{"compound": "reaction Ru(EtCp)(dmpd)* → Ru(cyclo[C(CHCH3)CHCHCHCH])(dmpd)* + H* on Ru(0001)", "system": "dmpd: 2,4-dimethylpentadienyl", "method": "r²SCAN+rVV10//rev-vdW-DF2", "remark": "the same calculation in rev-vdW-DF2 missed its lab check; an adsorbed state has a lower form, perhaps behind a barrier", "activation energy from the adsorbed reactant [eV]": 0.33}
{"compound": "the reaction Si2H6* → 2 SiH3* on Mo(110) precovered with 2.9 (CH3)3CN per nm²", "system": "1.75 nm² cell", "method": "r²SCAN+rVV10//rev-vdW-DF2", "remark": "the same calculation in rev-vdW-DF2 missed its lab check on clean surfaces' barriers; it may split as it lands; the path may rise further; only an estimate, as no saddle converged", "activation energy from the adsorbed reactant [eV]": 0.22}